crystal & space group & system & functional & remark & result \\
\hline
CoCuSi$_2$ & #26 & Al atom occupying a Co lattice site, 1 out of 8 & r2SCAN+rVV10 & doubtful: it includes the strain energy of another functional's geometry & substitutional energy 2.33 eV \\
NiCo$_2$Ge$_2$ & #156 & - & PET-OMat-S (machine-learned potential) & without LO-TO splitting & highest-frequency Γ mode without LO–TO splitting 337 cm-1 \\
IrCo2NiSi4 & Pm & - & DFT-PBEsol & - & a-axis length 5.289 angstrom; b lattice parameter 3.106 angstrom; c 5.924 angstrom \\
CuAl$_5$(100) surface & #65 & 3.9 Å slab & DFT-PBEsol & - & near-Fermi-level density of states (DOS, window half-width ≈ 0.2 eV) 0.581 states/eV per atom \\
NaLiGa2Te4 & I-4 & - & SevenNet-l3i5 (machine-learned potential) & - & formation energy from the elements -0.60 eV atom⁻¹ \\
BN & F-43m & (110) surface, 6.4 Å film & HSE06@PBE & - & E$_{vac}$ − E$_{VBM}$ 7.53 eV \\
MgCdZnO$_3$(11$\bar{2}$0) surface & #156 & 6.2 Å slab & DFT-PBEsol & - & EA 4.24 eV \\
SrBa$_2$F$_6$ & #164 & - & DFT-PBEsol & - & a-axis length 4.257 angstrom; c 10.41 angstrom; theoretical density 4.841 g cm⁻³; mean nearest-neighbour distance 2.560 angstrom; average distance between Ba and its 8 nearest neighbours 2.638 angstrom \\